When an F atom (bonded to Hf of the surface) of reacted F2 (split into 2 × F (on Hf)) on hydroxylated monoclinic HfO2(001), with 7.6 bridging OH per nm² (coverage 0.95 per nm²) is calculated with r²SCAN+rVV10 (remark: other products may be lower), the d(F–Hf_surf) is 1.96 Å and the height above the topmost non-hydrogen atom of the adsorbate-free surface is 0.8 Å.
When gaseous Al(OAc)2 (name: bis(acetato)aluminium) is calculated with binary-encounter-Bethe (BEB) theory on G0W0 levels//ωB97X-D3(BJ) (remark: not checked against measurements), the 8 eV total electron ionisation (EI) cross-section is 0.122 Å², the 10 eV total electron ionisation (EI) cross-section is 0.486 Å², the 12 eV total electron ionisation (EI) cross-section is 0.829 Å², the 15 eV total electron ionisation (EI) cross-section is 2.12 Å², the 20 eV total electron ionisation (EI) cross-section is 5.57 Å² and the 30 eV total electron ionisation (EI) cross-section is 11.2 Å².
We ran LAK on r²SCAN geometries on an O atom (bonded to 2 In and 1 Ga; 3.31 Å from the defect) at two interstitial H from a split H2 (charge 0; as one H on metal and a hydroxyl; the metals nearest to either H are Zn at 1.7 Å, In at 2.1 Å, Zn at 2.5 Å, Zn at 2.5 Å and In at 2.7 Å) in a-InGaZnO4 obtained at a quenching rate of 270 K ps⁻¹ (remark: such values missed their lab check; a learned potential made the glass) and found that its ¹⁷O C_Q is 4.61 MHz.
We ran r²SCAN+rVV10 on Ca-substituted wurtzite ZnS (41.7% cation-site substitution) (stress-free, Zn28Ca20S48 SQS supercell, one configuration) and found that its mean Z*⊥(Zn), perpendicular to c is 1.97 e, its average Born effective charge of Zn along the c axis is 1.97 e, its mean Z*⊥(Ca), perpendicular to c is 2.11 e, its average Born effective charge of Ca along the c axis is 2.43 e, its mean Z*⊥(S), perpendicular to c is -2.02 e and its average Born effective charge of S along the c axis is -2.16 e.
When the fifth transition state in the aqueous cleavage of the Si-N bond of SiF2-NH in the ring SiF2NH(SiH2NH) (a cluster model of silicon nitride) by water (helped by H3PO4) (3 further explicit waters, etchant at 1 mol/L, associative path; at this point: Si-O breaks) is calculated with B3LYP-D4/C-PCM, the internuclear distance of the scissile Si–N bond to the leaving group is 1.975 Å and the absolute value of the imaginary frequency is 75 1/cm.
We ran LAK on r²SCAN geometries on an O atom (neighbours In at 2.11 Å (which has 6 O), In at 2.11 Å (5 O), In at 2.17 Å (6 O), In at 2.58 Å (4 O); 3.72 Å from the defect) at an O vacancy holding one H (charge -1; as H on metal; the missing O was bonded to 2 In and 2 Zn; nearest metals Zn at 1.9 Å, In at 2.2 Å, In at 2.3 Å, Zn at 2.3 Å and Zn at 3.0 Å) in a-InGaZnO (In:Ga:Zn = 3:1:1) (remark: such values missed their lab check; a learned potential made the glass; it may ionize in a larger cell; metals trap two of the electrons, and in HSE06 such forms are almost never as stable as charge +1) and found that its ¹⁷O C_Q is -1.36 MHz and its quadrupolar asymmetry parameter ηQ is 0.44.
When the reaction O-H* + O-NbF4* → (O)2NbF3* + HF (later ligand exchange; following O-H* + NbF5 → O-NbF4* + HF; the grafted Nb is bonded to one O and one OH of the surface) on amorphous SiO2 with a surface OH concentration of 4.1 per nm² (1.45 nm² surface cell) is calculated with RPBE//r²SCAN+rVV10 (remark: not checked against measurements; one patch of a glass that a learned potential made), the net reaction energy to the desorbed, separated products is 0.96 eV, the ΔEr at the best site identified, products at infinite separation is 1.14 eV, the ΔEr to the adsorbed product state, prior to desorption is 0.99 eV and the energy of desorption of the gaseous product is -0.03 eV.
We ran r²SCAN+rVV10//rev-vdW-DF2 on PF3* on Al-terminated Ni2Al3(10-11) (remark: the same calculation in rev-vdW-DF2 missed its lab check on binding energies; an adsorbate has partly split; some starts fell apart, so it may be short-lived) and found that its adsorption Gibbs free energy ΔG_ads(T, p) at T = 200 °C and p = 10 Pa, harmonic approximation is -0.72 eV, its adsorption Gibbs free energy ΔG_ads(T, p) at T = 300 °C and p = 10 Pa, harmonic approximation is -0.48 eV and its adsorption Gibbs free energy ΔG_ads(T, p) at T = 400 °C and p = 10 Pa, harmonic approximation is -0.24 eV.
We ran B3LYP-D4/C-PCM on the aqueous cleavage of the Si-Si bond of SiH(SiH3)2-SiH3 (a cluster model of silicon) by F⁻ (2 further explicit waters, etchant at 1 mol/L, associative path) (remark: this method missed its lab check) and found that its G(top) − G(bottom) at 25 °C for the two points that set the ωB97M-V barrier is 122.8 kJ mol⁻¹.
We ran r²SCAN with semicore states on an O atom (bonded to 4 In at 2.14 to 2.48 Å) in amorphous In2O3 (defect-free, quenched sample 7) (remark: such values missed their lab check; a learned potential made the glass) and found that its ¹⁷O C_Q is 5.37 MHz.
We ran rev-vdW-DF2 on adsorbed cyclo[C(CH3)(SiCl3)CHCHCHCH] on Si-terminated ZrSi2(021) (lattice setting c < a < b) (remark: this method missed its lab check on binding energies) and found that its adsorption Gibbs free energy ΔG_ads(T, p) at T = 200 °C and p = 10 Pa, harmonic approximation is 0.32 eV, its adsorption Gibbs free energy ΔG_ads(T, p) at T = 300 °C and p = 10 Pa, harmonic approximation is 0.62 eV and its adsorption Gibbs free energy ΔG_ads(T, p) at T = 400 °C and p = 10 Pa, harmonic approximation is 0.92 eV.
We ran DFT-r2SCAN on In solute at the Σ5(310)[001] STGB in fcc Rh (solute swapped for a Rh atom 0.6 Å from the plane of the boundary, one per 0.91 nm² of boundary area) (remark: this method missed its lab check) and found that its dopant or impurity segregation energy, bulk Rh substitutional site as zero (negative if trapped) is -0.29 eV.